r2SCAN gives an O atom (bonded to 3 In and 1 Zn at 2.12 to 2.20 Å) in amorphous indium gallium zinc oxide with an atomic ratio of In:Ga:Zn = 5:1:6 (defect-free quenched configuration #5) (remark: such values missed their lab check; a learned potential made the glass) a NQCC C_Q for ¹⁷O of 4.10 MHz and an EFG asymmetry parameter η of 0.45. HSE06 on r2SCAN geometries predicts that an In atom (bonded to 5 O; 3.51 Å from the defect) at interstitial H (charge -1; as H on metal; nearest metals In at 1.8 Å, In at 1.9 Å, In at 3.0 Å, In at 3.5 Å and Zn at 3.6 Å) in amorphous In-Zn mixed oxide with a molar In-to-Zn ratio of 5:1 (remark: such values missed their lab check, which had only other elements; a learned potential made the glass; usually not the lowest form at this charge) has a ¹¹⁵In quadrupolar coupling constant C_Q of 238 MHz. r2SCAN predicts that a Zn atom (bonded to 4 O; 3.45 Å from the defect) at interstitial H (charge -1; as a hydroxyl; nearest metals Zn at 2.6 Å, In at 2.6 Å, In at 2.9 Å, In at 2.9 Å and In at 3.0 Å) in amorphous indium gallium zinc oxide with an atomic ratio of In:Ga:Zn = 2:1:2 (remark: not checked against measurements; a learned potential made the glass; it may ionize in a larger cell; metals trap two of the electrons, and in HSE06 such forms are almost never as stable as charge +1; without the cell's charged background, about 0.2 eV higher per unit of positive charge; with the core hole its sign may differ) has an initial-state Zn 1s core-level binding energy shift relative to the Zn average in the defect-free film of 0.04 eV and a Zn 1s binding energy shift in the initial-state approximation, relative to the same atom without the defect of -0.03 eV. r2SCAN gives an O atom (bonded to 1 In, 1 Ga and 2 Zn; 3.35 Å from the defect) at interstitial H (charge +1; as a hydroxyl; nearest metals Ga at 2.5 Å, In at 2.7 Å, In at 3.0 Å, Zn at 3.0 Å and Ga at 3.1 Å) in amorphous indium gallium zinc oxide with an atomic ratio of In:Ga:Zn = 1:2:1 (remark: not checked against measurements; a learned potential made the glass; without the cell's charged background, about 0.2 eV higher per unit of positive charge; with the core hole its sign may differ) an initial-state O 1s core-level binding energy shift relative to the O average in the defect-free film of 0.16 eV and an O 1s binding energy shift in the initial-state approximation, relative to the same atom without the defect of -0.03 eV. HSE06 predicts that a germanium-on-selenium substitution (Ge_{Se}) in ordered Mg₀.₁₂₅Zn₀.₈₇₅Se (space group F-43m, cubic) (ordered-alloy host, Wyckoff position 16e, coordinated by 4 Zn atoms (mean bond length 2.47 Å)) (remark: a further charge may be stable) has a highest stable charge state of 4 e and a lowest stable net charge of -2 e. detailed balance with unit sticking on rev-vdW-DF2 gives C₆H₆/Rh(100) (remark: this method missed its lab check on binding energies) a log10 of the rate constant for desorption in s⁻¹ at 200 °C of -13.9, a log10 of the rate constant for desorption in s⁻¹ at 300 °C of -8.6 and a log10 of the rate constant for desorption in s⁻¹ at 400 °C of -4.8. r2SCAN+rVV10 on rev-vdW-DF2 geometries predicts that an ordered monolayer of the alkyne C6H10 (R-C≡CH → RCC* + ½ H2, R = butyl) on clean NiAl(110) (remark: this kind of calculation missed its lab check) has a packing density with the lower energy per molecule (3.46 vs. 4.33) of 4.33 molecules/nm². RPBE//rev-vdW-DF2 gives O atom transfer from adsorbed cyclo[C(CH₂CH₃)(O)CHCHCHCH] to the Ir(100) surface to leave adsorbed EtCp an activation barrier relative to the adsorbed reactant of 0.61 eV.